DFT results

1. AgAu3S2 [R-3m]: r2SCAN+rVV10 linear pressure coefficient of Eg -192 meV/GPa, computed slope of Eg versus the natural logarithm of volume 6.54 eV, computed V(∂Eg^dir/∂V) 6.51 eV, bulk modulus B 34.1 GPa
2. KTaSiS5 [P-1]: r²SCAN linear pressure coefficient of Eg -92.0 meV/GPa, computed slope of Eg versus the natural logarithm of volume 1.56 eV, computed V(∂Eg^dir/∂V) 2.24 eV, bulk modulus B 17.0 GPa
3. AgInF6 [R-3]: r²SCAN linear pressure coefficient of Eg 36.4 meV/GPa, computed slope of Eg versus the natural logarithm of volume -1.06 eV, computed V(∂Eg^dir/∂V) -1.39 eV, volume dependence of the magnetic moment, ∂ln m/∂ln V -0.11, bulk modulus B 29.0 GPa
4. C10H11BrClNO3 [P21]: r2SCAN+rVV10 linear pressure coefficient of Eg -52.9 meV/GPa, computed slope of Eg versus the natural logarithm of volume 0.76 eV, computed V(∂Eg^dir/∂V) 0.78 eV, bulk modulus B 14.4 GPa
5. CsCd4As3 [P4/mmm]: r2SCAN+rVV10 linear pressure coefficient of Eg -13.0 meV/GPa, computed slope of Eg versus the natural logarithm of volume 0.41 eV, computed V(∂Eg^dir/∂V) 0.41 eV, bulk modulus B 32.0 GPa
6. C14H14MnN2O5S2 [C2/c]: r2SCAN+rVV10 linear pressure coefficient of Eg -131 meV/GPa, computed slope of Eg versus the natural logarithm of volume 2.31 eV, computed V(∂Eg^dir/∂V) 1.76 eV, volume dependence of the magnetic moment, ∂ln m/∂ln V -0.01, bulk modulus B 17.6 GPa
7. K3SiSe3 [C2/m]: r2SCAN+rVV10 linear pressure coefficient of Eg 112 meV/GPa, computed slope of Eg versus the natural logarithm of volume -2.49 eV, computed V(∂Eg^dir/∂V) -2.05 eV, bulk modulus B 22.2 GPa
8. Ca2Zn2As3 [C2/m]: r²SCAN linear pressure coefficient of Eg 12.6 meV/GPa, computed slope of Eg versus the natural logarithm of volume -0.75 eV, computed V(∂Eg^dir/∂V) -0.44 eV, bulk modulus B 59.6 GPa
9. Y2MnTe4 [Fd-3m]: r2SCAN+rVV10 linear pressure coefficient of Eg -47.4 meV/GPa, computed slope of Eg versus the natural logarithm of volume 2.21 eV, computed V(∂Eg^dir/∂V) 2.21 eV, volume dependence of the magnetic moment, ∂ln m/∂ln V 0.08, bulk modulus B 46.6 GPa
10. KVO2(SO4)·3H2O [P21]: r²SCAN linear pressure coefficient of Eg -6.9 meV/GPa, computed slope of Eg versus the natural logarithm of volume 0.21 eV, computed V(∂Eg^dir/∂V) 0.35 eV, bulk modulus B 30.5 GPa
11. Cu2ZrTe2Se [C2/m]: r²SCAN linear pressure coefficient of Eg -52.8 meV/GPa, computed slope of Eg versus the natural logarithm of volume 2.34 eV, computed V(∂Eg^dir/∂V) 1.76 eV, bulk modulus B 44.2 GPa
12. ordered Cs0.5Na0.5C [Pbcm]: r²SCAN linear pressure coefficient of Eg -58.7 meV/GPa, computed slope of Eg versus the natural logarithm of volume 1.35 eV, computed V(∂Eg^dir/∂V) 1.24 eV, bulk modulus B 22.9 GPa